Q: What does r²SCAN give for AuSn3P2 (space group #139)?
A: The elastic constant (C11) is 128 GPa, the elastic constant (C12) is 78.0 GPa, the elastic constant (C13) is 37.6 GPa, the elastic constant (C33) is 167 GPa, the elastic constant (C44) is 20.4 GPa and the elastic constant (C66) is 64.7 GPa.

Task: estimate the r²SCAN result for VWMo (space group #107).
Answer: elastic constant (C11) 471 GPa, elastic constant (C12) 157 GPa, elastic constant (C13) 165 GPa, elastic constant (C33) 473 GPa, elastic constant (C44) 94.3 GPa and elastic constant (C66) 94.2 GPa

Task: estimate the r²SCAN result for Fe3Pt7 (space group #12).
Answer: elastic constant (C11) 317 GPa, elastic constant (C12) 194 GPa, elastic constant (C13) 184 GPa, elastic constant (C22) 307 GPa, elastic constant (C23) 209 GPa and elastic constant (C33) 310 GPa

Q: What does r²SCAN give for CaZn10Al2 (space group Fmmm)?
A: The elastic constant (C11) is 132 GPa, the elastic constant (C12) is 43.7 GPa, the elastic constant (C13) is 50.6 GPa, the elastic constant (C22) is 145 GPa, the elastic constant (C23) is 59.7 GPa and the elastic constant (C33) is 145 GPa.

Task: estimate the r2SCAN+U result for BaMn3(P2O7)2 (space group #14).
Answer: elastic constant (C11) 135 GPa, elastic constant (C12) 54.5 GPa, elastic constant (C13) 67.0 GPa, elastic constant (C22) 116 GPa, elastic constant (C23) 57.7 GPa and elastic constant (C33) 171 GPa

Q: What does r²SCAN give for VCrGaN (space group #164)?
A: The elastic constant (C11) is 269 GPa, the elastic constant (C12) is 61.9 GPa, the elastic constant (C13) is 96.3 GPa, the elastic constant (C33) is 303 GPa, the elastic constant (C44) is 118 GPa and the elastic constant (C14) is -5.4 GPa.

Q: What does r²SCAN give for Ca2Cu2Al3 (space group C2/m)?
A: The elastic constant (C11) is 97.5 GPa, the elastic constant (C12) is 32.9 GPa, the elastic constant (C13) is 26.8 GPa, the elastic constant (C22) is 144 GPa, the elastic constant (C23) is 50.8 GPa and the elastic constant (C33) is 132 GPa.

Q: What does r²SCAN give for ScRh6As4 (space group #187)?
A: The elastic constant (C11) is 298 GPa, the elastic constant (C12) is 149 GPa, the elastic constant (C13) is 156 GPa, the elastic constant (C33) is 264 GPa and the elastic constant (C44) is 43.6 GPa.

Q: What does r2SCAN+rVV10 give for HgBi2 (space group #15)?
A: The elastic constant (C44) is 4.3 GPa, the elastic constant (C55) is 9.1 GPa, the elastic constant (C66) is 3.5 GPa, the elastic constant (C15) is 13.6 GPa, the elastic constant (C25) is -3.0 GPa and the elastic constant (C35) is -0.9 GPa.

Task: estimate the r²SCAN result for Ca3Cu4Zn2 (space group #12).
Answer: elastic constant (C46) 6.7 GPa

Task: estimate the r²SCAN result for BaWTeO5F2 (space group #14).
Answer: elastic constant (C46) -2.2 GPa

Q: What does r²SCAN give for BaPd2Si2 (space group #63)?
A: The elastic constant (C44) is 30.8 GPa, the elastic constant (C55) is 6.2 GPa and the elastic constant (C66) is 69.2 GPa.

Q: What does r²SCAN give for Ni2Cu (space group #139)?
A: The elastic constant (C11) is 343 GPa, the elastic constant (C12) is 90.7 GPa, the elastic constant (C13) is 163 GPa, the elastic constant (C33) is 258 GPa, the elastic constant (C44) is 120 GPa and the elastic constant (C66) is 54.5 GPa.

Q: What does r2SCAN+rVV10 give for RbSm2CuSe4 (space group #63)?
A: The elastic constant (C11) is 101 GPa, the elastic constant (C12) is 33.8 GPa, the elastic constant (C13) is 24.4 GPa, the elastic constant (C22) is 72.1 GPa, the elastic constant (C23) is 37.1 GPa and the elastic constant (C33) is 88.3 GPa.

Q: What does r²SCAN give for CrMn3N (space group #31)?
A: The elastic constant (C44) is 79.4 GPa, the elastic constant (C55) is 71.3 GPa and the elastic constant (C66) is 56.4 GPa.

Task: estimate the r2SCAN+U result for Tutton salt Cs2Mn(SO4)2·6H2O.
Answer: elastic constant (C46) -0.2 GPa

Task: estimate the r2SCAN+rVV10 result for C14H11N5 (space group #2).
Answer: elastic constant (C11) 28.5 GPa, elastic constant (C12) 10.8 GPa, elastic constant (C13) 9.3 GPa, elastic constant (C22) 15.6 GPa, elastic constant (C23) 11.7 GPa and elastic constant (C33) 28.8 GPa

Q: What does r2SCAN+rVV10 give for Sm3Au3Sb4 (space group I-43d)?
A: The elastic constant (C11) is 147 GPa, the elastic constant (C12) is 60.5 GPa and the elastic constant (C44) is 48.1 GPa.

Q: What does r2SCAN+U give for BaV10O15 (space group Cmce)?
A: The elastic constant (C44) is 107 GPa, the elastic constant (C55) is 107 GPa and the elastic constant (C66) is 85.2 GPa.

Task: estimate the r2SCAN+rVV10 result for Ba3BiO (space group #221).
Answer: elastic constant (C11) 77.7 GPa, elastic constant (C12) 26.4 GPa and elastic constant (C44) 23.5 GPa

Q: What does r2SCAN+U give for InCr(BF4)F2 (space group P1)?
A: The elastic constant (C24) is 0.8 GPa, the elastic constant (C25) is -2.8 GPa, the elastic constant (C26) is 11.2 GPa, the elastic constant (C34) is 1.2 GPa, the elastic constant (C35) is 6.4 GPa and the elastic constant (C36) is -1.9 GPa.

Q: What does r2SCAN+rVV10 give for C22H28CoN2O10 (space group P-1)?
A: The elastic constant (C11) is 20.7 GPa, the elastic constant (C12) is 11.2 GPa, the elastic constant (C13) is 10.1 GPa, the elastic constant (C22) is 24.1 GPa, the elastic constant (C23) is 12.5 GPa and the elastic constant (C33) is 22.0 GPa.

Task: estimate the r²SCAN result for Cm6TeO12 (space group #148).
Answer: elastic constant (C11) 223 GPa, elastic constant (C12) 110 GPa, elastic constant (C13) 89.0 GPa, elastic constant (C33) 227 GPa, elastic constant (C44) 62.8 GPa and elastic constant (C14) -2.2 GPa

Q: What does r²SCAN give for Remeika phase Gd3Co4Sn13?
A: The elastic constant (C11) is 162 GPa, the elastic constant (C12) is 52.6 GPa and the elastic constant (C44) is 43.6 GPa.